Formula; Symmetry; Method; Remark; Computed bandgap [eV]
Ca1 Mg2 S5 Sn2; I4/mmm; PBE; doubtful: the gap is so narrow that the bands may be crossed or inverted; 0.02